amorphous SiO2 with 4.1 OH/nm², band of the antisymmetric Si-O stretch of O bonded to Mo and Si (one mode per cell) at the reacting site after the step O-H* + (O)2MoCl3* → (O)3MoCl2* + HCl (earlier: MoCl5 binds at O-H and loses Cl as HCl, then the grafted group loses Cl as HCl to another O-H), simulation cell of 1.5 nm² / DFT-PBEsol (remark: one small patch, and a learned potential made the glass; the product may have lower forms) / average interatomic distance in the bonds that stretch 1.680 angstrom
bare Ru(0001), band of the C-H stretch of CH3 bonded to N (the highest in wavenumber of 7 such; 2 modes per cell) at the reacting site after the step Ta(NMe2)5 → Ta(NMe2)4* + NMe2*, 1.0 nm² cell / DFT-PBEsol (remark: another conformer than in r2SCAN+rVV10; the product may have lower forms) / average interatomic distance in the bonds that stretch 1.101 angstrom
Si0.5Ge0.5(100) in which the dimer Si carries OH and the dimer Ge carries H, alternating sides along the row, band of the Mo-Cl stretch of Cl bonded to Mo (mixed with the skeletal bend at Mo bonded to Cl and three O; one mode per cell) at the reacting site after the step O-H* + MoO2Cl2 → O-MoO2Cl* + HCl, simulation cell of 1.2 nm² / r2SCAN+rVV10 (remark: one random arrangement of the alloy; the product may have lower forms) / average interatomic distance in the bonds that stretch 2.253 angstrom / interatomic force constant along the bond axis, from the Cartesian Hessian 17.1 eV/Å² / assigned motion's contribution to the vibrational band 77 %
hydroxylated m-HfO2(-111) surface (OH coverage: 2.3 nm⁻² terminal, 2.3 nm⁻² bridging), band of the Si-O stretch of O bonded to Hf and Si (one mode per cell) at the reacting site after the step O-H* + SiCl4 → O-SiCl3* + HCl, simulation cell of 1.3 nm² / rev-vdW-DF2 (remark: the product may have lower forms) / average interatomic distance in the bonds that stretch 1.643 angstrom
(0001)-oriented β-Si3N4 with 6.0 NH2 and 6.0 NH surface species per nm², band of the free N-H stretch of hydrogen-bonded NH2 bonded to Si (the higher in wavenumber of 2 such; one mode per cell) at the reacting site before the step N-H* + N-Hf(NH2)3* → (N)2Hf(NH2)2* + NH3 (earlier: HfCl4 binds at N-H and loses Cl as HCl, then NH3 replaces the grafted group's Cl with NH2, releasing HCl (three times)), simulation cell of 1.5 nm² / rev-vdW-DF2 / average interatomic distance in the bonds that stretch 1.022 angstrom
hydroxylated α-Al2O3(0001) slab bearing 15.3 bridging OH per square nanometer of surface, band of the antisymmetric Si-C stretch of CH3 bonded to Si (mixed with the Al-O stretch of OH bonded to two Al; rock of CH3 bonded to Si; 2 modes per cell) at the reacting site before the step O-SiMe3* + AlMe3 → O-AlMe2* + SiMe4 (earlier: SiMe3(NMe2) binds at O-H and loses NMe2 as HNMe2), simulation cell of 1.4 nm² / rev-vdW-DF2 / average interatomic distance in the bonds that stretch 1.893 angstrom
zincblende ZnS(110) surface with one H2S adsorbed per surface Zn atom and 1/3 of the molecules dissociated to SH + H, band of the S-H stretch of SH bonded to Zn (one mode per cell) at the reacting site before the step S-H* + MoO2Cl2 → S-MoO2Cl* + HCl, simulation cell of 1.2 nm² / DFT-PBEsol / average interatomic distance in the bonds that stretch 1.358 angstrom
H-saturated Si(100)-2×1 (two H per dimer, one on each Si), band of the symmetric N-C stretch of CH2 bonded to C and N (mixed with the antisymmetric Hf-N stretch of N bonded to two C and Hf; skeletal bend at N bonded to two C and Hf; the lower in wavenumber of 2 such; one mode per cell) at the reacting site after the step Si-H* + Hf(NEt2)4 → Si-Hf(NEt2)3* + HNEt2, simulation cell of 1.2 nm² / r2SCAN+rVV10 (remark: the product may have lower forms) / average interatomic distance in the bonds that stretch 1.452 angstrom / interatomic force constant along the bond axis, from the Cartesian Hessian 18.8 eV/Å² / assigned motion's contribution to the vibrational band 21 %